Calculated properties

| Crystal | Symmetry | System | experiment | Theory | Remark | Result |
|---|---|---|---|---|---|---|
| tetragonal AgAlSiTe4 | I-4, No. 82 | +2.4% strain along [001], no Poisson relaxation | - | B1WC | - | theoretical Eg^dir 2.425 eV; E(ε) − E(0) 2.654 meV atom⁻¹; σ (uniaxial, tension positive) 1.240 GPa |
| Cd3HgS4 | R3m | +2% biaxial strain in the (11-20) plane | - | PBEsol | - | lowest photon energy hν with α ≥ 10 μm⁻¹ 2.188 eV; reflectance at 589 nm 23.55 %; refractive index at 589 nm 2.812; k at 589 nm 0.428; refractive index at 193 nm 1.993; k at 193 nm 1.517 |
| tetragonal Ca3In2O6 | I4/mmm, No. 139 | - | - | AM05 | - | theoretical Eg^dir 1.960 eV |
| TaSSe | - | sheet, +3% uniaxial strain along a shortest lattice vector, other dimensions held | - | PET-OMat-S (machine-learned potential) | without LO-TO splitting | highest optical phonon frequency at Γ 349 cm⁻¹ |
| orthorhombic InCo2AsP | Fmm2, No. 42 | - | - | r2SCAN | - | N(E) within ~0.2 eV of EF 0.622 states/eV per atom |
| tetragonal GeS2 | I-42d, No. 122 | [001] axis strained uniaxially by -1.5% | unstrained GeS2 (II, I-42d): a = 5.48, c = 9.14 Å; unstrained GeS2 (orthorhombic, Fdd2): density = 3.01 g/cm³ (298 K) | HSE06 | - | lattice parameter a 5.777 Å; c 8.875 Å; density 3.067 g/cm³; nearest-neighbor distance averaged over all atoms 2.225 Å; shortest S–neighbor distance in the first coordination shell 2.225 Å; maximum distance from S to its first-shell neighbors 2.225 Å |
| rhombohedral Rb2K2ZnBi2 | R-3m, No. 166 | - | - | HSE06 | - | ΔEf -0.42 eV per atom |
| D024 TiPt3 | - | +2% biaxial strain parallel to (0001) | - | HSE06 | doubtful: the average over energy may be far from the value at the Fermi level itself, and can even change the other way | N(E) within ~0.4 eV of EF 0.223 states/eV per atom |